DFT results

According to r²SCAN+rVV10, a freestanding (100)-oriented Hf0.5Zr0.5O2 thin film 6 cation layers thick, cut from the ferroelectric orthorhombic Pca2_1 phase (polar axis c, Hf and Zr in alternate planes, 1×2 cell, bare, doped with 2 Dy for Hf and 1 O vacancy per 51 Å² cell, dopants in the middle layers) (remark: not checked against measurements; the doped film is only metastable; the k-mesh can miss a band edge; 4f levels left out) has an E_vac − E_VBM at the face with the higher vacuum level before doping of 7.42 eV, an ionization energy of the face with the lower pre-doping vacuum level of 7.65 eV, an EA at the face with the higher vacuum level prior to doping of 3.38 eV, an electron affinity at the face with the lower vacuum level before doping of 3.60 eV and a theoretical energy gap (counting any surface states) of 4.0 eV.
According to one-shot HSE06 on r²SCAN+rVV10 orbitals and geometries, a free-standing (101) slab of tetragonal (P42/nmc) Hf0.5Zr0.5O2 with 6 cation layers (indexed on a 3.6 × 3.6 × 5.2 Å cell, Hf and Zr in alternate planes, 1×2 cell, bare, doped with 2 Y for Hf and 1 O vacancy per 90 Å² cell, dopants in the middle layers) (remark: not checked against measurements; the k-mesh can miss a band edge) has an E_vac − E_VBM at the face with the higher vacuum level before doping of 7.91 eV, an ionization energy of the face with the lower pre-doping vacuum level of 7.82 eV, an EA at the face with the higher vacuum level prior to doping of 2.36 eV, an electron affinity at the face with the lower vacuum level before doping of 2.27 eV and a theoretical energy gap (counting any surface states) of 5.5 eV.
At the one-shot HSE06 on r²SCAN+rVV10 orbitals and geometries level, a free-standing (110) slab of tetragonal (P42/nmc) HfO2 with 8 cation layers (indexed on a 3.6 × 3.6 × 5.2 Å cell, bare) (remark: this method missed its lab check; it may have no barrier to the lower form; only metastable; the k-mesh can miss a band edge) shows a bulk-referenced ionization potential on the side with the higher vacuum level of 8.91 eV and an ionization energy from the bulk VBM at the surface with the lower vacuum level of 8.84 eV.
According to r²SCAN+rVV10, a freestanding (001)-oriented ZrO2 thin film 6 cation layers thick, cut from the ferroelectric orthorhombic Pca2_1 phase (polar axis c, 1×2 cell, with 2 × (OH⁻ added on the positive face and H⁺ added on the negative face), doped with 2 Y for Zr and 1 O vacancy per 53 Å² cell, dopants in the middle layers) (remark: not checked against measurements; the doped film is only metastable; sensitive to the arrangement of H; the k-mesh can miss a band edge) has an ionization energy at the positive polar face of 6.57 eV, an ionisation potential at the negatively polarised face of 7.05 eV, an electron affinity (EA) on the face with positive polarisation charge of 2.58 eV, a P− surface electron affinity of 3.06 eV and a theoretical energy gap (counting any surface states) of 4.0 eV.
According to one-shot HSE06 on r²SCAN+rVV10 orbitals and geometries, a free-standing (101) film of 6 cation layers cut from anatase (I41/amd) TiO2 (2×1 cell, bare, doped with 1 Y for Ti and 1 interstitial H per 39 Å² cell, dopants in the second cation layer) (remark: not checked against measurements; the k-mesh can miss a band edge) has a depth of the valence band maximum below the vacuum level of the face near the dopants of 8.15 eV and an ionization energy (IE) on the side opposite the dopants of 8.38 eV.
According to r²SCAN+rVV10, a free-standing (001) film of 8 cation layers cut from α-PbO2-type (Pbcn) GeO2 (indexed on a 4.3 × 5.3 × 4.8 Å cell, bare) (remark: the same calculation in HSE06 missed its lab check; the k-mesh can miss a band edge) has an average bulk-referenced IP of the two surfaces of 9.09 eV.
According to one-shot HSE06 on r²SCAN+rVV10 orbitals and geometries, a free-standing (100) film of 6 cation layers cut from antipolar orthorhombic (Pbca) Hf0.5Zr0.5O2 (indexed on a 10.0 × 5.2 × 5.1 Å cell, Hf and Zr in alternate planes, with 1 HCl taken up on each face per 27 Å² cell) (remark: this method missed its lab check; sensitive to the arrangement of H; the k-mesh can miss a band edge) has an average bulk-referenced IP of the two surfaces of 9.13 eV.
According to r²SCAN+rVV10, a wurtzite AlN (11-20) slab model (space group P63mc, 10 cation layers, no substrate) (with 4 H2O taken up on each face per 27 Å² cell) (remark: not checked against measurements; some molecules are loosely bound and turn easily; sensitive to the arrangement of H; the k-mesh can miss a band edge) has an ionisation energy I (mean of top and bottom faces) of 6.03 eV and a mean of the top- and bottom-surface EAs of 1.04 eV.
According to HSE06 on r²SCAN+rVV10 geometries, an isolated slab of 6 cation layers cleaved from bulk Fm-3m fluorite CeO2 parallel to (100) (with 1 × (O replaced by NH) on each face per 29 Å² cell) (remark: this method missed its lab check; sensitive to the arrangement of H; the k-mesh can miss a band edge) has an average bulk-referenced IP of the two surfaces of 7.63 eV.
According to r²SCAN+rVV10, brookite TiO2(001) (Pbca, free-standing slab, 6 cation layers) (indexed on a 9.2 × 5.4 × 5.1 Å cell, with 1 × (O replaced by 2 Cl) on each face per 50 Å² cell) (remark: not checked against measurements; the k-mesh can miss a band edge) has an ionisation energy I (mean of top and bottom faces) of 8.54 eV, a mean of the top- and bottom-surface EAs of 5.76 eV and a theoretical energy gap (counting any surface states) of 2.8 eV.
According to r²SCAN+rVV10, a free-standing (101) film of 6 cation layers cut from tetragonal (P42/nmc) ZrO2 (indexed on a 3.6 × 3.6 × 5.2 Å cell, bare, doped with 1 Zn for Zr and 1 O vacancy per 45 Å² cell, dopants in the outermost cation layer) (remark: not checked against measurements; the doped film is only metastable; the k-mesh can miss a band edge) has a depth of the valence band maximum below the vacuum level of the face near the dopants of 6.53 eV, an ionization energy (IE) on the side opposite the dopants of 6.53 eV, an E_vac − E_CBM at the surface near the dopants of 2.87 eV, an electron affinity (EA) at the face farther from the dopants of 2.87 eV and a theoretical energy gap (counting any surface states) of 3.7 eV.
At the r²SCAN+rVV10 level, a freestanding anatase (I41/amd) TiO2 (101) slab with 6 cation layers (2×1 cell, bare, doped with 2 Gd for Ti and 1 O vacancy per 39 Å² cell, dopants in the second cation layer) (remark: not checked against measurements; the k-mesh can miss a band edge; 4f levels left out) shows a depth of the valence band maximum below the vacuum level of the face near the dopants of 7.20 eV, an ionization energy (IE) on the side opposite the dopants of 7.70 eV, an E_vac − E_CBM at the surface near the dopants of 4.45 eV, an electron affinity (EA) at the face farther from the dopants of 4.95 eV and a theoretical energy gap (counting any surface states) of 2.8 eV.